According to r²SCAN, the 193Ir Mössbauer spectrum of CaTi2IrO8 (Cmmm) has a quadrupole splitting ΔEQ of Ir of -1.86 mm/s, an iridium electric field gradient (Vzz) of -11.4 ×10²¹ V/m² and a η of the EFG at Ir of 0.57.